Computed values

one additional Cl atom incorporated in an amorphous TiN matrix, ensemble average over cells / DFT-r2SCAN (remark: not checked against measurements; one hop may have a higher saddle; an unconverged hop may be higher; the chain of hops may not join up in DFT; a learned potential made the glass) / zero-point energy correction to the activation energy for permeation, Cl2(g) reference 0.03 eV
Ge dangling bond with two Ge and one Si back-bond near the SiO2/Si0.25Ge0.75(001) interface, the Si0.25Ge0.75 relaxed, 0.5 Å into the Si0.25Ge0.75 from interface 2, total charge 0, reaction: Ge• + H2O → Ge-OH + H / RPBE (remark: one path at one site in one model; the released atom ends up bonded, not free; an end point may not be fully relaxed; the path dips below its end; not checked against measurements) / final-state energy relative to the isolated neutral dangling bond and gas-phase H2O 1.77 eV
bare Rh(111), surface Rh atom (bonded to 9 Rh, and to 2 C of the adsorbate; 0.2 Å above the adsorbate-free surface's top heavy atom) beside intact adsorbed CpH, coverage 1.01 per nm² / RPBE ΔSCF on r²SCAN+rVV10 geometries (remark: its lab check passed, but had no case like this) / Rh 3d5/2 binding energy (referenced to the Fermi level, calibrated to one measured line) 307.17 eV / Rh 3d5/2 binding energy shift relative to the substrate peak -0.05 eV
non-crystalline In–Ga–Zn oxide with [In]:[Ga]:[Zn] = 4:1:1, O atom (neighbours Ga at 1.87 Å (which has 4 O), Ga at 1.98 Å (4 O), Zn at 2.05 Å (3 O), In at 2.18 Å (5 O); 2.54 Å from the defect) at an O vacancy (charge 0; the missing O was bonded to 2 In, 1 Ga and 1 Zn; nearest metals Zn at 1.7 Å, Ga at 1.7 Å, In at 2.4 Å, In at 2.4 Å and Ga at 3.3 Å) / DFT-r2SCAN (remark: not checked against measurements; a learned potential made the glass; with the core hole its sign may differ) / O 1s XPS binding energy shift (initial-state approximation) referenced to the mean of all O sites in the defect-free film 0.89 eV / defect-induced initial-state shift in the O 1s binding energy of the same atom 0.37 eV
SiC [F-43m], isotropic in-plane tensile strain, (110) orientation, out-of-plane lattice spacing optimized / DFT-r2SCAN / volume strain εV at 12% in-plane biaxial strain 23.6 % / volume strain εV at 14% in-plane biaxial strain 28.0 % / volume strain εV at 16% in-plane biaxial strain 32.5 % / volume strain εV at 18% in-plane biaxial strain 37.1 % / volume strain εV at 20% in-plane biaxial strain 41.9 % / volume strain εV at 22% in-plane biaxial strain 46.7 %
zircon-type HfSiO4, B–H defect pair (B_{Si}–H_{i}), charge +1, spin 1/2, about C1 symmetry, nucleus: Hf with 8 O at 2.05 to 2.33 Å, 2.33 Å from the atom with the most spin / PBEsol on HSE06 geometries / net unpaired spin inside the atomic Voronoi polyhedron -0.006 electrons
Al3Ni2 [P-3m1], Pt-on-Al substitution (Pt_{Al}), most stable of the symmetry-inequivalent sites / PBEsol on r²SCAN geometries (remark: not checked against measurements) / defect formation energy of dissolved Pt, chemical potentials fixed by bulk Pt and bulk Al 0.49 eV
4H-SiC (P63mc) at a substitutional Pb doping level of 7.6×10²⁰/cm³ (1.56% of Si lattice sites), dopants: neutral and periodic, site: hexagonal, neighbors: 4 C, lattice: undoped r2SCAN, site symmetry: 3m, SOC: off / HSE06 on r²SCAN geometries (remark: not checked against measurements) / calculated host Eg without dopants 3.136 eV
Si3N4 [P31c], α-Si3N4 structure type, shear on the (0001) plane along [11-20], all other stress components relaxed / HSE06 on r²SCAN geometries (remark: the same calculation in r2SCAN missed its lab check; the indices depend on the axes' setting, which may be turned 180° about c from the usual one) / theoretical shear strength estimated at the r2SCAN peak-stress strain 47.7 GPa
hydroxylated α-Al2O3(1-102) with 4.1 μ1-OH and 4.1 μ-OH per nm², etch step HCl(g) → Cl (on 1 Al) + H (on 1 OH) (HCl splitting its H-Cl bond, starting over Al and O), simulation cell of 1.22 nm² / RPBE//r²SCAN+rVV10 (remark: not checked against measurements) / E(product) − E(separated reactants) -0.85 eV / energy change for the same dissociation from isolated reactants to the lowest-energy product found, in any bonding arrangement -0.96 eV
V2N [P-31m], Ga migration by the interstitial mechanism / RPBE on r²SCAN geometries (remark: not checked against measurements) / migration barrier within the (001) plane 1.72 eV / migration energy for three-dimensional diffusion 2.62 eV / solution energy at the highest saddle point, relative to bulk Ga 6.65 eV
gas-phase reaction Ni(CH2CHCH2)Cp + SiCl(CH3)3 → NiCpCl + Si(CH2CHCH2)(CH3)3 / ωB97M-V//ωB97X-D3(BJ) / Eckart tunnelling correction κ (triplet path, highest transition state, 100 °C) 1 / Eckart tunnelling correction κ (triplet path, highest transition state, 200 °C) 1 / Eckart tunnelling correction κ (triplet path, highest transition state, 300 °C) 1 / Eckart tunnelling correction κ (triplet path, highest transition state, 400 °C) 1
AlCl3 adsorbed on Al-terminated Al3Ta(110) precovered with 5.7 I per nm², 1.4 nm² cell / rev-vdW-DF2 / shortest Cl–Al bond length between adsorbate and surface 2.47 Å / longest Al–Cl bond in the adsorbed species 2.24 Å
BH2 adsorbed on Ru(0001) with an Cl precoverage of 6.9 nm⁻², in-plane cell area 1.02 nm² / r²SCAN+rVV10//rev-vdW-DF2 (remark: the same calculation in rev-vdW-DF2 missed its lab check on clean surfaces) / formation energy ΔEf with respect to gaseous BH3 and H2 -1.77 eV / change in adsorption energy relative to the clean surface (positive = weaker binding) 0.79 eV
0/−1 couple [WOF2(OH)(H2O)2]/[WF2(OH)3(H2O)]⁻ in water / r²SCAN-D4/SMD//B3LYP-D4 with no outer waters and a literature proton hydration energy (remark: the same calculation in ωB97M-V/SMD missed its lab check; the method's mean absolute error on like measurements is 0.26 V) / standard electrode potential vs SHE -1.32 V
defect complex of N_O and H near the interface of amorphous HfO2 on amorphous In3GaZn2O8, distance from interface 1 into the amorphous In3GaZn2O8: 2.6 Å / DFT-HSE06 (remark: one site in one model; includes a wider rearrangement of the stack; its depth differs with its charge; the passivant doesn't stay bonded at the defect; a nearby site is lower; a lower state of another sort isn't counted; not checked against measurements) / EB, positive when bound, relative to interstitial H 6.3 Å deep in amorphous In3GaZn2O8, EF = E_VBM of amorphous In3GaZn2O8 -1.01 eV / binding energy (positive if bound) relative to interstitial H 6.3 Å into the amorphous In3GaZn2O8, Fermi level at mid-gap of amorphous In3GaZn2O8 -0.94 eV